- rutile TiO2 (P42/mnm), Ir on Ti's site, charge 0, spin 1/2, about C2h symmetry: HSE total spin population on the Ir atoms 0.67 electrons, total spin population on the O atoms 0.33 electrons, total spin population on the Ti atoms 0.00 electrons
- monoclinic ZrO2, iridium substitutional on zirconium, charge -2, spin 1/2, about C1 symmetry: HSE (remark: this charge is never the stable one) total spin population on the Ir atoms 0.83 electrons, total spin population on the O atoms 0.17 electrons, total spin population on the Zr atoms 0.00 electrons